DFT results

Compound, Symmetry, System, Method, Remark, "Distance from the Gd atom to its nearest neighbour, O (charge -1) [Å]", Displacement of the Gd atom from the lattice site (charge -1) [Å], "Distance from the Gd atom to its nearest neighbour, O (charge -3) [Å]", Displacement of the Gd atom from the lattice site (charge -3) [Å]
WO3, No. 14, Gd-on-W substitution (GdW), DD-RSH-CAM, this charge state isn't settled, 2.14, 0.24, 2.14, 0.11